{"formula": "WMoS4", "sg": "P-6m2", "case": "holes", "xc": "r²SCAN + SOC", "remark": "The undoped crystal's own electrons and holes change the coefficient by 10 μV/K or more up to 10¹⁸ per cm³ at 900 K, and the second set's often at heavier doping and lower temperature too. Those values hang on the gap, and on giving electrons and holes the same relaxation time. r2SCAN usually makes a gap too narrow. HSE06 gives these bands a gap of 1.34 eV", "Seebeck coefficient at 600 K (doping 1e+18 per cm³) [μV/K]": 539, "Seebeck coefficient at 600 K (doping 1e+19 per cm³) [μV/K]": 342, "Seebeck coefficient at 600 K (doping 1e+20 per cm³) [μV/K]": 156, "Seebeck coefficient at 600 K (doping 1e+21 per cm³) [μV/K]": 63}
{"formula": "AgRhS2", "sg": "P21/m", "case": "electrons", "xc": "r²SCAN + SOC", "remark": "The undoped crystal's own electrons and holes change the coefficient by 10 μV/K or more up to 10¹⁸ per cm³ at 900 K, and the second set's often at heavier doping and lower temperature too. Those values hang on the gap, and on giving electrons and holes the same relaxation time. r2SCAN usually makes a gap too narrow. HSE06 gives these bands a gap of 1.62 eV", "Seebeck coefficient at 600 K (doping 1e+18 per cm³) [μV/K]": -596, "Seebeck coefficient at 600 K (doping 1e+19 per cm³) [μV/K]": -400, "Seebeck coefficient at 600 K (doping 1e+20 per cm³) [μV/K]": -210, "Seebeck coefficient at 600 K (doping 1e+21 per cm³) [μV/K]": -70}
{"formula": "xenotime thulium orthophosphate", "case": "holes", "xc": "r²SCAN + SOC", "Seebeck coefficient at 600 K (doping 1e+18 per cm³) [μV/K]": 797, "Seebeck coefficient at 600 K (doping 1e+19 per cm³) [μV/K]": 599, "Seebeck coefficient at 600 K (doping 1e+20 per cm³) [μV/K]": 403, "Seebeck coefficient at 600 K (doping 1e+21 per cm³) [μV/K]": 225}
{"formula": "Sr2AgO2F", "sg": "R-3m", "case": "electron transport", "xc": "HSE06 + SOC", "Seebeck coefficient at 600 K (doping 1e+18 per cm³) [μV/K]": -556, "Seebeck coefficient at 600 K (doping 1e+19 per cm³) [μV/K]": -359, "Seebeck coefficient at 600 K (doping 1e+20 per cm³) [μV/K]": -175, "Seebeck coefficient at 600 K (doping 1e+21 per cm³) [μV/K]": -66}
{"formula": "CsMo3S3", "sg": "P6_3/m", "case": "electron transport", "xc": "r²SCAN + SOC", "remark": "The undoped crystal's own electrons and holes change the coefficient by 10 μV/K or more up to 10²⁰ per cm³ at 300 K, up to 10²⁰ at 600 K and up to 10²⁰ at 900 K, and the second set's often at heavier doping and lower temperature too. Those values hang on the gap, and on giving electrons and holes the same relaxation time. r2SCAN usually makes a gap too narrow. HSE06 gives these bands a gap of 0.02 eV", "Seebeck coefficient at 600 K (doping 1e+18 per cm³) [μV/K]": -2, "Seebeck coefficient at 600 K (doping 1e+19 per cm³) [μV/K]": -3, "Seebeck coefficient at 600 K (doping 1e+20 per cm³) [μV/K]": -5, "Seebeck coefficient at 600 K (doping 1e+21 per cm³) [μV/K]": -25}
{"formula": "palmierite-type strontium orthovanadate", "case": "electron transport", "xc": "r²SCAN + SOC", "Seebeck coefficient at 600 K (doping 1e+18 per cm³) [μV/K]": -767, "Seebeck coefficient at 600 K (doping 1e+19 per cm³) [μV/K]": -568, "Seebeck coefficient at 600 K (doping 1e+20 per cm³) [μV/K]": -370, "Seebeck coefficient at 600 K (doping 1e+21 per cm³) [μV/K]": -176}
{"formula": "SrYCuTe2S", "sg": "Cmcm", "case": "electron transport", "xc": "HSE06 + SOC", "Seebeck coefficient at 600 K (doping 1e+18 per cm³) [μV/K]": -482, "Seebeck coefficient at 600 K (doping 1e+19 per cm³) [μV/K]": -287, "Seebeck coefficient at 600 K (doping 1e+20 per cm³) [μV/K]": -116}
{"formula": "C4H7InO5", "sg": "Cmcm", "case": "holes", "xc": "r²SCAN + SOC", "Seebeck coefficient at 600 K (doping 1e+18 per cm³) [μV/K]": 747, "Seebeck coefficient at 600 K (doping 1e+19 per cm³) [μV/K]": 549, "Seebeck coefficient at 600 K (doping 1e+20 per cm³) [μV/K]": 351, "Seebeck coefficient at 600 K (doping 1e+21 per cm³) [μV/K]": 158}
{"formula": "ScIn3S6", "sg": "R3", "case": "holes", "xc": "HSE06 + SOC", "Seebeck coefficient at 600 K (doping 1e+18 per cm³) [μV/K]": 739, "Seebeck coefficient at 600 K (doping 1e+19 per cm³) [μV/K]": 541, "Seebeck coefficient at 600 K (doping 1e+20 per cm³) [μV/K]": 345, "Seebeck coefficient at 600 K (doping 1e+21 per cm³) [μV/K]": 165}
{"formula": "Al2Ge2O7", "sg": "C2/c", "case": "holes", "xc": "HSE06 + SOC", "remark": "The holes are so heavy that they may hop rather than move in bands, which the calculation assumes", "Seebeck coefficient at 600 K (doping 1e+18 per cm³) [μV/K]": 804, "Seebeck coefficient at 600 K (doping 1e+19 per cm³) [μV/K]": 606, "Seebeck coefficient at 600 K (doping 1e+20 per cm³) [μV/K]": 408, "Seebeck coefficient at 600 K (doping 1e+21 per cm³) [μV/K]": 216}
{"formula": "chalcopyrite copper aluminum sulfide", "sg": "I-42d", "case": "holes", "xc": "HSE06 + SOC", "Seebeck coefficient at 600 K (doping 1e+18 per cm³) [μV/K]": 706, "Seebeck coefficient at 600 K (doping 1e+19 per cm³) [μV/K]": 509, "Seebeck coefficient at 600 K (doping 1e+20 per cm³) [μV/K]": 320, "Seebeck coefficient at 600 K (doping 1e+21 per cm³) [μV/K]": 167}
{"formula": "BeZnGe2As4", "sg": "I-4", "case": "holes", "xc": "r²SCAN + SOC", "remark": "The undoped crystal's own electrons and holes change the coefficient by 10 μV/K or more up to 10¹⁸ per cm³ at 900 K, and the second set's often at heavier doping and lower temperature too. Those values hang on the gap, and on giving electrons and holes the same relaxation time. r2SCAN usually makes a gap too narrow. HSE06 gives these bands a gap of 1.20 eV", "Seebeck coefficient at 600 K (doping 1e+18 per cm³) [μV/K]": 549, "Seebeck coefficient at 600 K (doping 1e+19 per cm³) [μV/K]": 354, "Seebeck coefficient at 600 K (doping 1e+20 per cm³) [μV/K]": 181, "Seebeck coefficient at 600 K (doping 1e+21 per cm³) [μV/K]": 71}
{"formula": "lanthanum disilicate", "sg": "P1", "case": "electron transport", "xc": "r²SCAN + SOC", "remark": "The electrons are so heavy that they may hop rather than move in bands, which the calculation assumes", "Seebeck coefficient at 600 K (doping 1e+18 per cm³) [μV/K]": -764, "Seebeck coefficient at 600 K (doping 1e+19 per cm³) [μV/K]": -566, "Seebeck coefficient at 600 K (doping 1e+20 per cm³) [μV/K]": -367, "Seebeck coefficient at 600 K (doping 1e+21 per cm³) [μV/K]": -166}
{"formula": "CuNb3O8", "sg": "P2_1/c", "case": "electron transport", "xc": "r²SCAN + SOC", "remark": "The undoped crystal's own electrons and holes change the coefficient by 10 μV/K or more up to 10¹⁸ per cm³ at 600 K and up to 10²⁰ at 900 K, and the second set's often at heavier doping and lower temperature too. Those values hang on the gap, and on giving electrons and holes the same relaxation time. r2SCAN usually makes a gap too narrow. HSE06 gives these bands a gap of 1.76 eV; The electrons are so heavy that they may hop rather than move in bands, which the calculation assumes", "Seebeck coefficient at 600 K (doping 1e+18 per cm³) [μV/K]": -574, "Seebeck coefficient at 600 K (doping 1e+19 per cm³) [μV/K]": -583, "Seebeck coefficient at 600 K (doping 1e+20 per cm³) [μV/K]": -390, "Seebeck coefficient at 600 K (doping 1e+21 per cm³) [μV/K]": -197}
{"formula": "BiSbO3", "sg": "Pnnm", "case": "holes", "xc": "r²SCAN + SOC", "Seebeck coefficient at 600 K (doping 1e+18 per cm³) [μV/K]": 789, "Seebeck coefficient at 600 K (doping 1e+19 per cm³) [μV/K]": 591, "Seebeck coefficient at 600 K (doping 1e+20 per cm³) [μV/K]": 393, "Seebeck coefficient at 600 K (doping 1e+21 per cm³) [μV/K]": 204}
{"formula": "double perovskite Sr2CdTeO6", "case": "electron transport", "xc": "r²SCAN + SOC", "Seebeck coefficient at 600 K (doping 1e+18 per cm³) [μV/K]": -470, "Seebeck coefficient at 600 K (doping 1e+19 per cm³) [μV/K]": -276, "Seebeck coefficient at 600 K (doping 1e+20 per cm³) [μV/K]": -108}